[r2SCAN+rVV10] PbSn₅Br₁₂ (C2/m, monoclinic), 119Sn Mössbauer spectrum: mean isomer shift against CaSnO3 or SnO2 = 4.27 mm/s
[r2SCAN+U] YbFeTeO₆ (P3̄1c, trigonal): theoretical band gap = 0.48 eV
[r2SCAN+U+rVV10] MnAl₂I₈ (C2/m, monoclinic): nearest neighbours (Al–I) = 2.50 Å, nearest neighbours (Mn–I) = 2.90 Å
[r2SCAN+rVV10] C₁₁H₁₅ClN₄ (P2₁, monoclinic): electrons per atom (filled shells, C 2p) = 2.8, band centre from the valence band top (filled shells, C 2p) = -5.08 eV, electrons per atom (filled shells, H 1s) = 0.7, band centre from the valence band top (filled shells, H 1s) = -5.47 eV, electrons per atom (filled shells, N 2p) = 3.3, band centre from the valence band top (filled shells, N 2p) = -4.14 eV